Simulation summary

| Crystal | Space group | Case | Functional | Remark | Result | observed |
|---|---|---|---|---|---|---|
| Sr₂NbSnO₆ | P4/mmm, tetragonal | - | MACE-MPA-0 (machine-learned potential) | - | Voigt–Reuss–Hill shear modulus 72.07 GPa; VRH-averaged elastic modulus E 182.9 GPa; elastic stiffness constant C11 227.8 GPa; elastic stiffness constant C12 106.4 GPa; elastic stiffness constant C13 65.18 GPa; elastic stiffness constant C33 259.8 GPa | - |
| inverse Heusler Mn₂NiSi | - | - | r2SCAN | not the ground state; doubtful | volume 12.0 Å³ per atom | - |
| B1 InN | - | - | PBEsol | - | longitudinal sound speed in the polycrystalline material 6.123 km s⁻¹; S-wave velocity of the polycrystalline material 3.510 km s⁻¹; θD^el 499.4 K | InN (P63mc): Debye temperature = 660 K (298 K) |
| NbReB4 | P-6m2 | - | PBE | - | electronic density of states near the Fermi level (within about 0.4 eV) 0.304 states/eV per atom | - |
| ordered SnS₁.₅Se₀.₅ | Pmc2₁, orthorhombic | - | LDA | - | computed direct band gap 0.629 eV | - |
| NaLiI6O16 | P-4 | +1.6% biaxial strain in the (100) plane, other dimensions held | PBE | - | computed electronic band gap 3.12 eV | - |
| Ga₂B₂N₃P | Pmm2, orthorhombic | - | PET-OMAD-S (machine-learned potential) | doubtful: it includes the strain energy of another functional's geometry | ΔEf -0.08 eV per atom | - |
| Sn2CSi5 | Cmm2 | - | PBEsol | - | volume 20.2 Å³ per atom | - |
| MgB₂I₈ | P-3m1, trigonal | - | PBE+D3(BJ) | - | electron band mass 0.40 mₑ | - |
| In4AlGaSe3S3 | Cm | at 1.5 GPa | HSE06 | - | computed direct band gap 1.643 eV | - |
| TaW₆ | I4/mmm, tetragonal | - | rVV10 | doubtful | electronic density of states near the Fermi level (within about 0.2 eV) 0.353 states/eV per atom | - |
| 4H-SiC | - | input structure in space group P63mc | r2SCAN | - | computed direct band gap 3.770 eV | SiC (3C, F-43m): smallest direct gap = 6.0 eV (298 K) |